Calculated properties

r2SCAN gives monoclinic Pd3Au7 (C2/m) a lightness in the CIE L*a*b* color space of 80, a colour parameter a* of 2, a CIELAB b* of 3 and a C*_ab of 4. r2SCAN predicts that tetragonal RbNa2CuO2 (I4mm) has a hole effective mass m_h* in the (001) plane of 8.9 mₑ and a m_h* along c of 1.8 mₑ.